HISS + transition-state theory with a kT/h prefactor predicts that Si dangling bond back-bonded to two Si and one O near the SiO₂/Si(001) interface (1.2 Å into the Si from interface 1, total charge 0, reaction: Si-H → bare Si + H on a nearby anion) (remark: one path at one site in one model; the same calculation in HSE06 missed its lab check) has a decadic logarithm of the forward rate constant in 1/s, corrected for zero-point energy, at 125 °C of -29.2 and a decadic logarithm of the forward rate constant in 1/s, corrected for zero-point energy, at 400 °C of -11.8.